Computed values

1. Mg2TiGeO6 (R3): HSE06 hybrid DFT calculated largest energy gap near the Fermi level 5.080 eV, calculated electronic gap between occupied and empty levels 5.080 eV